Simulation summary

compound & system & theory & shortest As–C distance around As (×4) [Å] & As–C bond-stretching force constant (4 nearest C neighbours) [eV/Å²] \\
\hline
3C-silicon carbide & arsenic on the silicon site, charge state +1 & HSE06 hybrid DFT & 1.92 & 11.6 \\